rev-vdW-DF2 gives trigonal Pb₂Si₆C₇Ge (space group P3m1) (-3.6% biaxial strain in the (0001) plane, other dimensions held) a nearest-neighbor distance averaged over all atoms of 1.987 Å, a d_min(C–first shell) of 1.839 Å and a maximum distance from C to its first-shell neighbors of 2.313 Å.
PBEsol gives tetragonal VTiCN (space group P4/mmm) (+2% uniaxial strain along [001], other dimensions held) a nearest-neighbor distance averaged over all atoms of 2.096 Å, a d_min(C–first shell) of 2.096 Å and a maximum distance from C to its first-shell neighbors of 2.112 Å.